Computed values

| formula | system | theory | remark | result |
|---|---|---|---|---|
| 4H-SiC | beryllium-on-silicon substitution neighboring a phosphorus-on-silicon substitution, energetically preferred configuration in each charge state | DD-r2SCAN | not checked against measurements | algebraically smallest eigenvalue of Pij, the elastic dipole tensor, in the -1 charge state with EF at the valence-band edge (positive if the crystal expands) -7.0 eV; intermediate principal value of the elastic dipole tensor (positive = expansive) for charge state -1, Fermi level at the VBM -6.3 eV; most positive principal value of the elastic dipole tensor for charge state -1, Fermi level pinned at the VBM (positive for an expansive defect) -2.0 eV |
| germanium-doped AlP (F-43m) with a dopant concentration of 7.6×10²⁰ atoms/cm³ (3.12% of the aluminum replaced) | neutral dopants arranged periodically, fixed undoped r2SCAN cell, without spin-orbit interaction | HSE06 on r2SCAN geometries | not checked against measurements; its carriers are neither clearly free nor bound | mag. moment/dopant 0.99 μ_B; local magnetization on Ge 0.13 μ_B; spin moment on the atoms adjacent to Ge 0.18 μ_B |